Computed values

compound; space group; case; method; γ_surf [J/m2]
Ti3NbAl2; P-3m1; (01-12)-oriented surface; r²SCAN; 2.23
PbSnTe2; R-3m; (01-18)-oriented surface; r2SCAN+rVV10; 0.42
Sr2PdIn3; Cm; (40-3) surface; r²SCAN; 0.74
Zr4AlN2; Cmcm; (0 0 1)-oriented surface; GGA-PBEsol; 2.02
BaPd6Ga4; P-6m2; (0001)-oriented surface; r²SCAN; 1.11
YRhGe; Pnma; (1 0 1)-oriented surface; r²SCAN; 1.20
Cu7Be; P4/mmm; (1 0 3)-oriented surface; r²SCAN; 1.72
Zr5Sn2C3; R-3m; (01-15)-oriented surface; r²SCAN; 1.83